Within r2SCAN, Ca8PN4 (F-43m) is found to have an average partial charge on calcium by Bader partitioning of 1.37 e, an average partial charge on phosphorus by Bader partitioning of -2.12 e and an average partial charge on nitrogen by Bader partitioning of -2.06 e.
Within r2SCAN, LaMnAl11 (C2/m) is found to have a formation energy from the elements of -0.21 eV atom⁻¹.
Within r²SCAN+rVV10, Sr4AsI5 (C2/m) is found to have a V/N of 41.1 A^3/atom.
La2Ru3Si5 (P4/mnc) was studied in r2SCAN, where its average QTAIM atomic volume of La equals 20.3 Å^3, its average QTAIM atomic volume of Ru equals 18.5 Å^3 and its average QTAIM atomic volume of Si equals 15.4 Å^3.
Within r²SCAN+rVV10, Na3AsSe3 (P213) is found to have an arsenic electric field gradient (Vzz) of -14.6 ×10²¹ V/m², an EFG asymmetry parameter η at the As site of 0.00, an As NQCC (absolute value) of 110 MHz, a highest-frequency As NQR line of 54.8 MHz, a selenium electric field gradient (Vzz) of 37.4 ×10²¹ V/m² and an EFG asymmetry parameter η at the Se site of 0.10.
Within r2SCAN, Y3Mg2Pd2CuAl (Amm2) is found to have a L* of 80, a colour parameter a* of 1, a CIE 1976 b* coordinate of 4 and a CIELAB chroma C* of 4.
TiNb3O6 (R-3) was studied in r²SCAN+U, where its average QTAIM atomic volume of Ti equals 7.1 Å^3, its average QTAIM atomic volume of Nb equals 12.1 Å^3 and its average QTAIM atomic volume of O equals 13.9 Å^3.
Within r²SCAN+rVV10, C12H8CuN2O4 (C2/c) is found to have a formation energy from the elements of -0.28 eV atom⁻¹.
Within r2SCAN, SrPd2Ag3 (P6/mmm) is found to have a reflectivity for light of wavelength 450 nm of 41 %, a reflectivity for light of wavelength 550 nm of 51 %, a reflectivity for light of wavelength 633 nm of 55 % and a reflectivity for light of wavelength 650 nm of 57 %.
Within r2SCAN, BaTi2O5 (C2) is found to have a hole effective mass along b of 1.7 m0 and a mh* (∥ c) of 5.9 m0.
Within HSE06, SrLaTiO4 (Aem2) is found to have a magnitude of the largest Ti magnetic moment within atomic spheres of 0.65 μB.
Within r2SCAN, CrAl5 (P6322) is found to have an average partial charge on chromium by Bader partitioning of -0.26 e and an average partial charge on aluminum by Bader partitioning of 0.05 e.
Within r²SCAN+rVV10, Hf2AsSe2 (R-3m) is found to have a L* of 56, a colour parameter a* of 14, a CIE 1976 b* coordinate of -10 and a CIELAB chroma C* of 17.
Within r²SCAN+rVV10, TlZrS2Cl (P21/m) is found to have a density-of-states mass of conduction electrons of 2.5 m0, a 300 K effective density of conduction-band states NC of 1e+20 per cm³, an energy of the next conduction band above the lowest one of 0.24 eV, a hole effective mass of 0.89 m0, a DOS effective mass m*_DOS (holes) of 2.2 m0 and an effective DOS Nv (T = 300 K) of 8.2e+19 per cm³.
Within r²SCAN shifted to the HSE06 gap with spin–orbit coupling, YBiSn2O7 (Imma) is found to have a long-wavelength index of refraction of 2.14, a high-frequency dielectric constant ε∞ of 4.60, a real part of the complex refractive index at 589 nm of 2.21, a long-wavelength refractive-index anisotropy of 0.021, a birefringence value (Δn) at λ = 589 nm of 0.027 and a Vd of 22.
Within HSE06, RbCuVCl6 (C2) is found to have a computed smallest direct gap of 2.57 eV.
Sr3Au8Sn3 (Pnnm) was studied in r2SCAN, where its unscreened free-carrier plasma energy ħω_p equals 3.06 eV, its smallest eigenvalue of the unscreened plasma frequency tensor equals 2.07 eV, its lowest plasmon frequency equals 11.29 eV, its plasmonic FOM (−Re ε/Im ε) at 633 nm equals 0.34, its solar absorptance αs (opaque) equals 38 % and its luminous transmittance of a 10 nm thick film equals 26 %.
C16H11MnMoO9S2 (P-1) was studied in r²SCAN+rVV10, where its computed smallest direct gap equals 2.09 eV.
Within r2SCAN, YMgCo2Ni2 (Imm2) is found to have an Y atomic magnetic moment μ(Y) of -0.15 μB, a Mg atomic magnetic moment μ(Mg) of -0.05 μB, a Co atomic magnetic moment μ(Co) of 1.63 μB and a Ni atomic magnetic moment μ(Ni) of 0.44 μB.
Within r2SCAN, NbVGa (Imma) is found to have a niobium 4d density of states at the Fermi energy per eV per niobium atom of 0.85, a vanadium 3d density of states at the Fermi energy per eV per vanadium atom of 0.76, a gallium 4s density of states at the Fermi energy per eV per gallium atom of 0.012 and a gallium 4p density of states at the Fermi energy per eV per gallium atom of 0.12.
LiAc6Si2S14 (P3) was studied in r²SCAN+rVV10, where its formation energy from the elements equals -2.01 eV atom⁻¹.
Y3AsTe2 (P-3m1) was studied in r²SCAN+rVV10, where its unscreened free-carrier plasma energy ħω_p equals 4.31 eV, its lowest plasmon frequency equals 1.70 eV, its spectral width of the transmission window above the plasmon equals 0.00 eV, its solar absorptance αs (opaque) equals 53 %, its luminous transmittance of a 10 nm thick film equals 71 % and its spectral extent of optical hyperbolicity equals 0.00 eV.
MnSnTeO6 (P321) was studied in r²SCAN+U, where its Weiss temperature equals -27 K.
Within r2SCAN, Nb4Al2C (Fd-3m) is found to have an average QTAIM atomic volume of Nb of 16.7 Å^3, an average QTAIM atomic volume of Al of 14.2 Å^3 and an average QTAIM atomic volume of C of 12.4 Å^3.
Within r2SCAN, AgPtO3 (R-3) is found to have an interband ε2 at 0.5 eV of 24, an interband ε2 at 0.75 eV of 21, an interband ε2 at 1 eV of 9.2, an interband ε2 at 1.25 eV of 6.4, an interband ε2 at 1.5 eV of 4.0 and an interband ε2 at 2 eV of 2.0.
Hf4AuC3 (P63/mmc) was studied in r2SCAN, where its first-neighbor distance r(Hf–C) equals 2.25 angstrom and its first-neighbor distance r(Hf–Au) equals 2.93 angstrom.
C16H20Cl2CuN8O6 (P-1) was studied in r²SCAN+rVV10 shifted to the HSE06 gap, where its long-wavelength index of refraction equals 1.75, its high-frequency dielectric constant ε∞ equals 3.07, its real part of the complex refractive index at 589 nm equals 1.79, its long-wavelength refractive-index anisotropy equals 0.337, its birefringence value (Δn) at λ = 589 nm equals 0.364 and its Vd equals 28.
Within r²SCAN with spin–orbit coupling, BiSb3Te3S3 (Cm) is found to have a SOC-induced valence-band spin splitting of 15 meV, a coefficient α of the SOC-induced valence-band spin splitting of 0.58 eV Å, a conduction band spin-splitting energy of 0.00 meV and a spin-splitting coefficient αCB of 0.44 eV Å.
hexagonal Nd(OH)3 was studied in r2SCAN, where its Nd 5d orbital occupancy per atom equals 1.2, its DOS-weighted average of E − E_VBM over occupied Nd 5d states equals -2.69 eV, its O 2p orbital occupancy per atom equals 4.9, its DOS-weighted average of E − E_VBM over occupied O 2p states equals -2.36 eV, its H 1s orbital occupancy per atom equals 0.3 and its DOS-weighted average of E − E_VBM over occupied H 1s states equals -5.18 eV.
La2Rh3ZnAs4 (P-4m2) was studied in r2SCAN, where its L* equals 71, its colour parameter a* equals -2, its CIE 1976 b* coordinate equals 1 and its CIELAB chroma C* equals 2.
C6H6N2O2 (P21/c) was studied in r²SCAN+rVV10, where its G equals 10.7 GPa, its Young's modulus E equals 27.8 GPa, its Poisson's ratio ν equals 0.30, its density equals 1.61 g/cm^3, its B equals 22.1 GPa and its universal anisotropy index A^U equals 4.5.
Ba6ZnRu2O12 (C2/m) was studied in r2SCAN, where its G equals 46.5 GPa, its Young's modulus E equals 121 GPa, its Poisson's ratio ν equals 0.30, its density equals 6.49 g/cm^3, its B equals 99.4 GPa and its universal anisotropy index A^U equals 0.12.